| Formula | Case | Theory | Remark | log10 of the uptake rate on Ru(0001) over that on hydroxylated SiC at 150 °C | log10 of the uptake rate on Ru(0001) over that on hydroxylated SiC at 250 °C | log10 of the uptake rate on Ru(0001) over that on hydroxylated SiC at 350 °C |
|---|---|---|---|---|---|---|
| bare Ru(0001) versus 4H-SiC(0001), with one OH on each top Si atom | initial uptake of bis(ethylcyclopentadienyl)ruthenium after the inhibitor (dimethylamino)trimethylsilane (100 Pa; a layer with a one-molecule gap in each cell wherever it stays), precursor at 10 Pa | transition-state theory on optB88-vdW//r2SCAN+rVV10 (no better than guessing on published processes) | r2SCAN+rVV10 missed its lab check on sticking probabilities; first steps on ideal surfaces, not a film's selectivity; this approach missed its lab check on selectivity; uptake on Ru(0001) may be too high; uptake on hydroxylated SiC may be too high | 26.8 | 22.9 | 20.2 |